compound	symmetry	system	theory	result	measured
Bi4 Sb2 Se3 Te6	Cm	-	PET-OMAD-S+D3(BJ) (machine-learned potential)	compression modulus 45 GPa	-
ordered Mg₀.₂₅Zn₀.₇₅O	Amm2	(0 1 0) face, t_film = 7.9 Å	rigid-ion Morse (force field)	γ_surf 2.9 J/m2	-
polar orthorhombic hafnium(IV) oxide	Pca2₁	(1 0 0) face, t_film = 10.4 Å	RPBE	electron affinity (EA) 2.6 eV	HfO2 (phase not stated): electron affinity = 2.5 eV
Fe1 I1 P1	Pmn2₁	antimony on the phosphorus site (Sb(P)), sublattice concentration 1/8	HSEsol	calculated largest eigenvalue gap in the neighborhood of the Fermi level 1.273 eV; calculated energy gap between occupied and unoccupied states 1.273 eV	-